First-principles data

CdHgSTe [P-4m2]; MACE-MPA-0 (machine-learned potential); lowest optical phonon at the zone centre (negative if imaginary): 18.83 cm⁻¹
Ba3Ti2PbO9 [Amm2], at 4 GPa; DFT-PBE; volume: 13.7 Å³/atom
monoclinic tungsten diphosphide, +2.4% uniaxial strain along [001]; SCAN; density of states within about 0.2 eV of the Fermi level: 0.222 states/eV per atom
AsSbSeTe2, sheet; hybrid DFT (HSE06); calculated smallest direct gap: 0.944 eV